| Crystal | Symmetry | Theory | Largest longitudinal e [C/m²] | Largest longitudinal d [pC/N] | Largest shear d [pC/N] | Size of hydrostatic d [pC/N] | Largest longitudinal g [mV m/N] | Largest thickness coupling k2 [%] |
|---|---|---|---|---|---|---|---|---|
| rhombohedral AgNi<sub>2</sub>RuO<sub>6</sub> (silver nickel ruthenium oxide) | R3 | r²SCAN+U and HSE06 | 0.83 | 3.9 | 7.0 | 3.2 | 14.9 | 1.1 |
| Ge2TeSe | R3m | r²SCAN+rVV10 and r²SCAN | 0.98 | 44.7 | 62.2 | 25.7 | 237 | 18.1 |